Computed values

1. Ru₂Al₃, (001) surface slab, about 7 Å thick, with copper in place of the outermost aluminum: DFT-LDA work function Φ 5.13 eV
2. wurtzite CdS (space group P6₃mc), (112̄0) slab, 4.1 Å thick: PBEsol+D3(BJ) surface formation energy 0.62 J/m²
3. sillimanite (Al₂SiO₅) (space group Pnma), neutral aluminum monovacancy (VAl) (4-fold site), 32-atom simulation cell: GGA-PBEsol total magnetization of the cell 3 μ_B, largest local magnetic moment (spin contribution) 0.641 μ_B
4. Si₃CGe₂ (space group P3m1), (112̄0) slab, 5.4 Å thick: GGA-PBE near-Fermi-level density of states (DOS, window half-width ≈ 0.2 eV) 0.402 states/eV per atom
5. WTeO₆ (space group R3̄), (0001) biaxial strain ε∥ = +1%, ordered-cell indexing: PBE0@PBE calculated widest DOS gap near the Fermi level EF 3.699 eV, calculated ε(lowest unoccupied) − ε(highest occupied) 3.699 eV
6. MnNi₂Al (space group Fm3̄m), (110) slab, 8.1 Å thick: DFT-LDA work function Φ 4.73 eV
7. WMoSTe₃ (space group P3m1), neutral tellurium monovacancy (VTe) (site 3 of 3), 24 atoms per supercell, pure elements as reference: rev-vdW-DF2 formation enthalpy 2.62 eV
8. YInSc₄AlN₇ (space group Imm2): GGA-PBE mean interatomic distance between indium and its 6 nearest neighbouring atoms 2.316 angstrom
9. Li₄ZrTiO₆ (space group C2): DFT-LDA (remark: doubtful: it includes the strain energy of another functional's geometry) ΔHf -2.99 eV/atom
10. CdZn₃SSe₃ (space group R3m), neutral cadmium monovacancy (VCd), 32-atom simulation cell: DFT-LDA (remark: doubtful: the moment doesn't fit the electron count, so bands are partly filled on this k-mesh) total magnetization of the cell 0.824 μ_B, largest local magnetic moment (spin contribution) 0.056 μ_B
11. Nb₂Cd₃P₄ (space group P4̄3m), magnesium dopant on a cadmium site (MgCd), sublattice concentration 1/12: GGA-PBEsol near-Fermi-level density of states (DOS, window half-width ≈ 0.4 eV) 0.562 states/eV per atom
12. PtSSe (space group P2₁/m): rSCAN (remark: doubtful: the average over energy may be far from the value at the Fermi level itself, and can even change the other way) near-Fermi-level density of states (DOS, window half-width ≈ 0.4 eV) 0.163 states/eV per atom